SrV3O7 (Pmmn), Nb substituting for V (9-fold site), 1 in 12 / r2SCAN+rVV10 / total magnetic moment per cell 12 μB / maximum local spin moment 0.801 μB
AgNa2Cl3 (Immm, No. 71), (100)-oriented surface, 7.9 Å film / mBEEF / electron affinity χ 3.2 eV
ReW2S6 (Cm, No. 8), sheet, 2 layers / r2SCAN+D3(BJ) / mean nearest-neighbour distance 2.391 Å / height difference Δz between the highest and lowest atoms 9.249 Å / mean layer spacing 6.141 Å
RhBa3C3N3 (P6_3/m, No. 176), (0001)-oriented surface, 8.6 Å film / r2SCAN / mean nearest-neighbour distance 1.758 Å / extent of the slab's atomic coordinates along the surface normal 5.836 Å / shortest interatomic distance d_min 1.223 Å
A15 IrNb3, Lu_Nb, 2.08% Lu / r2SCAN / DOS within ~0.4 eV of E_F 0.633 states/eV per atom
Zn3Ir2NiLa3 (P-62m, No. 189) / r2SCAN / DOS within ~0.4 eV of E_F 0.550 states/eV per atom / excess enthalpy over a mechanical mixture of P-62m LaIrZn and P-62m LaNiZn -16.37 meV/atom
ordered Mg0.2Cd0.6Hg0.2Se0.2Te0.8 (P1, No. 1) / r2SCAN / theoretical density 5.701 g/cm3 / mean nearest-neighbour distance 2.726 Å / cell parameter a 6.452 Å / unit-cell parameter b 7.896 Å / lattice constant c 7.899 Å / average nearest-neighbor distance around Cd (CN = 4) 2.798 Å
tin sesquisulfide, sheet / WC / electron affinity χ 4.6 eV